{"formula": "initially clean monoclinic HfO2(-111) with 5.3 S per nm² substituted for O", "case": "recoil ejection of HfS3 from the surface, kick along the outward normal to the group HfS3 as a whole with ligands that it shared with its neighbours, which has 3 Hf-O and 5 S-Hf bonds to the surface and whose Hf lies 1.44 Å below the highest atom, 1.31 nm² cell at 0 K", "xc": "r²SCAN+rVV10 on r²SCAN geometries", "remark": "not checked against measurements", "frozen-atom removal energy (to take neutral HfS3 far away with every atom frozen) [eV]": 18.15}